{"compound": "Si2CGe", "space_group": "No. 156", "method": "DFT-LDA", "DOS within ~0.2 eV of E_F [states/eV per atom]": 0.162, "avg. Fermi velocity v_F [10⁵ m/s]": 4.660}